formula  space group  case  method  S (300 K, doping 1e+18 cm⁻³) [μV/K]  S (300 K, doping 1e+19 cm⁻³) [μV/K]  S (300 K, doping 1e+20 cm⁻³) [μV/K]  S (300 K, doping 1e+21 cm⁻³) [μV/K]
Ca5P8  C2/m  holes  HSE06 + spin-orbit coupling  537  341  160  46